With PBEsol, we obtain for Bi2ZnZr6 (space group P-62m, hexagonal) an energy of formation of -0.39 eV per atom. Calculations on WMoSSe3 (space group Pm) with rev-vdW-DF2 yield an energy of formation of -0.71 eV per atom. With PBEsol, we obtain for CrNaSe2 (space group R3m, rhombohedral) an energy of formation of -0.75 eV per atom. With LDA, we obtain for MgPbSe2 (space group R3m) (remark: doubtful: it includes the strain energy of another functional's geometry) an energy of formation of -0.82 eV per atom. Calculations on Nb5MoC6 (space group P-62m) with SevenNet-l3i5 (machine-learned potential) yield an energy of formation of -0.10 eV per atom. With MACE-MPA-0 (machine-learned potential), we obtain for Br6Hg2NaRb (space group R-3, rhombohedral) an energy of formation of -1.09 eV per atom. Calculations on TiAu2Cu (space group P4/mmm) with LDA (remark: doubtful: it includes the strain energy of another functional's geometry) yield an energy of formation of -0.26 eV per atom. With PBEsol, we obtain for CHf2Tl MAX phase an energy of formation of -0.71 eV per atom. Calculations on Hf6TiN7 (space group I4/mmm) with MACE-MPA-0 (machine-learned potential) yield an energy of formation of -1.81 eV per atom. Calculations on CaGeZn (space group P6_3/mmc, hexagonal) with r2SCAN+SOC (remark: doubtful: it includes the strain energy of another functional's geometry) yield an energy of formation of -0.62 eV per atom. Calculations on Br3NY2 (space group C2/m, monoclinic) with TPSS (remark: doubtful: it includes the strain energy of another functional's geometry) yield an energy of formation of -1.98 eV per atom. Calculations on Al3CoCu2LiScZr (space group Pm, monoclinic) with r2SCAN+rVV10 yield an energy of formation of -0.31 eV per atom. Calculations on Hg3PbSe4 (space group I-42m, tetragonal) with PBEsol yield an energy of formation of -0.20 eV per atom. Calculations on Mg3MoN4 (space group C2/m) with HSE06 yield an energy of formation of -0.80 eV per atom. With r²SCAN, we obtain for Hf4Pd2AgAu5 (space group I4mm) an energy of formation of -0.67 eV per atom. Calculations on H4N2Sr (space group I4_1/amd, tetragonal) with SCAN (remark: doubtful: it includes the strain energy of another functional's geometry) yield an energy of formation of -0.67 eV per atom. When it is measured, the formation enthalpy is -83.2 kcal/mol (298 K). With PBEsol, we obtain for RuV2 (space group P-3m1, trigonal) an energy of formation of -0.23 eV per atom. Calculations on AsBa2In2P (space group Pmn2_1, orthorhombic) with PBEsol yield an energy of formation of -0.81 eV per atom. Calculations on BeCdHg2Te4 (space group I-42m, tetragonal) with vdW-DF2 yield an energy of formation of -0.17 eV per atom. With rVV10, we obtain for Mo2S6Te2WZr (space group Cm, monoclinic) an energy of formation of -0.82 eV per atom. Calculations on RuSe2Zr6 (space group P-62m, hexagonal) with AM05 yield an energy of formation of -0.76 eV per atom. With PET-OMat-S (machine-learned potential), we obtain for Co2NiSi5Ta (space group P3m1, trigonal) an energy of formation of -0.41 eV per atom. Calculations on diarsenic pentasulfide (space group Fdd2, orthorhombic) with HSE06 yield an energy of formation of -0.09 eV per atom. When As2S5 (amorphous) is measured, the formation enthalpy is -34.76 kcal/mol (298 K). With r²SCAN, we obtain for In4Ga2SbP5 (space group C2) an energy of formation of -0.34 eV per atom. Calculations on As2Hg (space group P-3m1, trigonal) with HSE06 (remark: doubtful: it includes the strain energy of another functional's geometry) yield an energy of formation of 0.08 eV per atom. With PBEsol, we obtain for Co3FeTi12 (space group C2/m, monoclinic) an energy of formation of -0.21 eV per atom. Calculations on Cl4Cs2Yb (space group I4/mmm, tetragonal) with MACE-MPA-0 (machine-learned potential) yield an energy of formation of -2.36 eV per atom. Calculations on TaNb2Mo3 (space group Cmmm) with PET-OMat-S (machine-learned potential) yield an energy of formation of -0.07 eV per atom. Calculations on Te4Zr5 (space group I4/m, tetragonal) with r²SCAN yield an energy of formation of -0.97 eV per atom. With r²SCAN, we obtain for Al3CuRu (space group I4mm, tetragonal) an energy of formation of -0.48 eV per atom. With r²SCAN, we obtain for Cl2IRbSn (space group P-1, triclinic) an energy of formation of -1.47 eV per atom. With r2SCAN+SOC, we obtain for Pd5Au4Bi (space group P4/mmm) (remark: doubtful: it includes the strain energy of another functional's geometry) an energy of formation of -0.10 eV per atom.